Computed values

Compound  Space group  System  observed  Functional  Remark  Result
Pt3Se4Te2(010) surface  C2/m  slab thickness = 7.7 Å  -  PBEsol  -  mean density of states in a window of roughly ±0.2 eV centred on EF 0.533 states/eV per atom
LiNbO3-type lithium tantalate  -  Ta-site Hf (Hf_Ta), doped with 12.5% hafnium  -  BLYP  -  total spin moment per cell 1 μ_B; largest local magnetic moment (spin contribution) 0.099 μ_B
GaAl4PAs4  R3m  As-site Se (Se_As) (site 2 of 4), 1 of 16 replaced  -  r²SCAN  doubtful: it includes the strain energy of another functional's geometry  ΔE_sub 0.64 eV
Ga2NP  P3m1  -  -  PET-OMAD-S (machine-learned potential)  -  volume per atom 15.5 A^3/atom
ScAlN2(11-20) surface  P3m1  slab thickness = 5.0 Å  -  HSE06  -  calculated smallest valence-to-conduction band gap at the same k-point 2.820 eV
CsCl-type SiRu(110) surface  -  slab thickness = 6.2 Å  -  revPBE  -  WF 4.77 eV
Ti3Ta3C4Si2  P3m1  Ta-site Hf (Hf_Ta) (site 3 of 3), 1 of 12 replaced  -  PET-OMAD-S (machine-learned potential)  -  ΔE_sub -0.29 eV
B2 NiMn  Pm-3m  -  -  WC  -  net spin moment 2.16 μ_B/atom
titanium aluminide (TiAl)  P-6m2  Ti-site Zr (Zr_Ti), 1 of 18 replaced  -  PBEsol  -  ΔE_sub 0.08 eV
SrSnN2  P4/nmm  Sn-site Nb (Nb_Sn), 1 of 8 replaced  -  PET-OMat-S (machine-learned potential)  -  ΔE_sub -3.00 eV
molybdenum disulfide (MoS2)  -  Mo-site Fe (Fe_Mo) in a sheet, 1 of 12 replaced  -  PBEsol  -  total spin moment per cell 2 μ_B; largest local magnetic moment (spin contribution) 1.184 μ_B
TiTaWMo(010) surface  Cmm2  slab thickness = 4.5 Å  -  SevenNet-l3i5 (machine-learned potential)  -  surface energy γ 2.32 J/m²
Ti2SiGe(010) surface  C2/m  slab thickness = 7.3 Å  -  PBEsol  doubtful: it includes the strain energy of another functional's geometry  surface energy γ 1.89 J/m²
V4GaS8(001) surface  F-43m  slab thickness = 4.8 Å  -  PBEsol  -  E_vac − E_CBM 5.20 eV
Al4P3As  I2_12_12_1  -  -  PBE  -  formation energy from the elements -0.60 eV per atom
bcc indium  -  -  -  r²SCAN  -  mean density of states in a window of roughly ±0.2 eV centred on EF 0.455 states/eV per atom; mean carrier speed at the Fermi energy 15.39 10⁵ m/s
Cd2SeTe(11-20) surface  P3m1  slab thickness = 6.8 Å  -  PBE  -  ionisation energy 5.62 eV
WMoTe4  Pmn21  sheet, 1 layer  -  r²SCAN  doubtful: it includes the strain energy of another functional's geometry  formation energy from the elements -0.18 eV per atom
GaIn6P7  R3m  neutral In vacancy (V_In) (site 2 of 6), 42 atoms per supercell  -  PBEsol  -  calculated HOMO-LUMO gap 0.000 eV
Tl3VSe4  I-43m  Se-site P (P_Se), doped with 25% phosphorus  -  PBEsol  -  length of lattice vector a 7.519 Å; average nearest-neighbor distance at the doped site 2.296 Å; relative change in mean atomic volume -7.406 %
β-lead(II) oxide  -  nanosheet, 1-layer-thick film  -  PBE+D3(BJ)  -  E_vac − E_CBM 2.04 eV
Sc2BiFeO6  R3  -  -  SCAN  -  largest local magnetic moment (spin contribution) 4.089 μ_B
orthorhombic cesium lead bromide  Pnma  -  a = 5.874 Å (perovskite, on the paper's own axes), density = 4.86 g/cm³ (orthorhombic)  PBEsol  -  length of lattice vector a 9.689 Å; b 4.548 Å; unit cell dimension c 16.67 Å; crystallographic density Dx 5.243 g/cc; average nearest-neighbor distance 3.087 Å; separation of the closest pair of atoms 2.859 Å
Sr2HfZrO6  Pmna  -  -  PBEsol  -  length of lattice vector a 5.781 Å; b 8.118 Å; unit cell dimension c 5.799 Å